Simulation summary

We ran HSE06 on Zn2Ge2PAs3 (No. 38) and found that its density of states within about 0.4 eV of the Fermi level is 0.073 states/eV per atom.
When Ag2CoAu9 (C2/m) is calculated with WC, the density of states within about 0.4 eV of the Fermi level is 0.540 states/eV per atom, the spin polarisation near the Fermi level is -48.77 % and the largest spin moment on one atom is 1.847 μB.
When TiZr6Bi (R-3) is calculated with r2SCAN, the density of states within about 0.4 eV of the Fermi level is 1.418 states/eV per atom.
When uranium dibismuthide (No. 62) is calculated with AM05, the density of states within about 0.4 eV of the Fermi level is 2.543 states/eV per atom, the spin polarisation near the Fermi level is 83.60 % and the largest spin moment on one atom is 2.147 μB. Measurements on UBi2 (phase not stated) find an ordered moment of 2.1 μB (for U, 78 K, neutron diffraction).
We ran HSE06 on HfTi3SiC2 (No. 63) and found that its density of states within about 0.4 eV of the Fermi level is 0.336 states/eV per atom.
When Ti2W10Al3Cu (No. 42) (+4.5% biaxial strain in the (001) plane) is calculated with PBEsol, the density of states within about 0.4 eV of the Fermi level is 0.793 states/eV per atom, the energy relative to the unstrained cell is 86.89 meV/atom and the mean in-plane stress, positive in tension is 18.93 GPa.
We ran r2SCAN on Ge8Bi2AsP3 (No. 6) (on the lattice of Sn8Bi2AsP3) and found that its density of states within about 0.4 eV of the Fermi level is 0.331 states/eV per atom.
When Ge3Bi2Se6 (No. 160) (at 0.5 GPa) is calculated with vdW-DF, the density of states within about 0.4 eV of the Fermi level is 0.194 states/eV per atom.